Simulation summary

compound  case  theory  remark  number of broken back bonds in the cell
H-covered NiAl(110) at a coverage of 13.0 H atoms/nm², starting from the clean surface  cell area 0.92 nm²  r2SCAN+rVV10  -  0.0
β-Si3N4(0001) with 6.0 F and 6.0 NH per nm², after adsorbing 1.3 HF per nm²  1.50 nm² cell  r2SCAN+rVV10  a rebuilt layer, which a real surface needn't reach  2
initially bare AlN(10-10), after adsorbing 2.2 H per nm²  0.93 nm² cell  r2SCAN+rVV10  -  0.0
aminated monoclinic HfO2(001), with 3.8 bridging NH2 and 3.8 bridging OH per nm², after adsorbing 1.9 HCl per nm²  1.05 nm² cell  r2SCAN+rVV10  a rebuilt layer, which a real surface needn't reach; the starting surface has a lower form  4